formula, space group, case, theory, remark, 200 K lattice thermal conductivity [W m⁻¹ K⁻¹], 400 K lattice thermal conductivity [W m⁻¹ K⁻¹], 600 K lattice thermal conductivity [W m⁻¹ K⁻¹]
4H-SiC, "P6_3mc, No. 186", "V_Si, 4H phase, 1×10²⁰ cm⁻³ defects on Si h sites, charge state +2, without free-carrier scattering, orientationally averaged", r2SCAN + T-matrix and Boltzmann transport, this method missed its lab check on dopants that give free carriers; the defect's scattering is probably a little low; the change in the bonds probably reaches beyond the atoms calculated; a lower structure may have been missed; this charge state may not be the stable one; sensitive to a small gap between the defect's levels, 214, 108, 77.7